Calculations on Cu1 In5 Te8 in C2 with r2SCAN+rVV10 with the gap of HSE06, with independent particles yield a largest principal static electronic refractive index n(0) of 3.11 and an oscillator energy in the single-oscillator model of refractive index dispersion of 3.3 eV.
With r2SCAN with the gap of HSE06, with independent particles, we obtain for Ba3 O5 Sn1 in I4/mcm a largest principal static electronic refractive index n(0) of 1.93 and an oscillator energy in the single-oscillator model of refractive index dispersion of 9.1 eV.
With r2SCAN with the gap of HSE06, with independent particles, we obtain for cubic SrTiO3 in Pm-3m a largest principal static electronic refractive index n(0) of 2.23 and an oscillator energy in the single-oscillator model of refractive index dispersion of 7.2 eV.
Calculations on Al2Mo3O12 in R-3c with r2SCAN with the gap of HSE06, with independent particles yield a largest principal static electronic refractive index n(0) of 1.85 and an oscillator energy in the single-oscillator model of refractive index dispersion of 8.5 eV.